Simulation summary

- Ca₅MgZn₂ in I4/mcm, No. 140, (001) face, outermost layer half a layer of Mg, subsurface 2 Ca: DFT-r2SCAN surface energy σ 0.55 J/m2
- Gd2Ni2In in Cmmm, (110) surface, ending in half a plane of In over Ni: DFT-r2SCAN surface energy σ 1.49 J/m2
- C₂₈H₂₂CuN₈O₆ in P1̄, No. 2, (010) face, outermost layer half a layer of H, subsurface H: r²SCAN+rVV10 surface energy σ 0.20 J/m2
- Pr₂Ni₂Sn in Immm, No. 71, (011) face, outermost layer half a layer of Sn, subsurface PrNi: DFT-r2SCAN surface energy σ 1.12 J/m2
- olivine-type Ca₂GeS₄, (100) face, outermost layer Ca, subsurface 2 S: r²SCAN+rVV10 surface energy σ 0.69 J/m2
- orthorhombic MnP, (001) face, outermost layer P, subsurface Mn: DFT-r2SCAN surface energy σ 1.49 J/m2
- Cs₃SbO₃ in P2₁3, No. 198, (100) face, outermost layer 2 Cs, subsurface O: r²SCAN+rVV10 surface energy σ 0.41 J/m2
- K₂Co(CO₃)₂·4H₂O in P2₁/c, No. 14, (100) face, outermost layer H, subsurface O: r²SCAN+U+rVV10 surface energy σ 0.32 J/m2
- NiSb₃ in Im3̄, No. 204, (100) face, outermost layer half a layer of Sb, subsurface Sb and Ni: DFT-r2SCAN surface energy σ 0.55 J/m2
- YZnGe in P6₃/mmc, No. 194, (101̄0) face, outermost layer 0.5 Y (out of 2 Y), subsurface Zn (out of ZnGe), Ge (out of ZnGe), 1.5 Y (out of 2 Y) and ZnGe: DFT-r2SCAN surface energy σ 1.58 J/m2
- NaAu(CN₃S₂)₂·3H₂O in P1̄, No. 2, (100) face, outermost layer HO (out of NSHO₂), subsurface 2 H (out of N₂H₂), 2 N (out of N₂H₂), NSO (out of NSHO₂) and N: r²SCAN+rVV10 surface energy σ 0.18 J/m2
- layered perovskite K₂SrTa₂O₇, (001) face, outermost layer K, subsurface O: DFT-r2SCAN surface energy σ 0.24 J/m2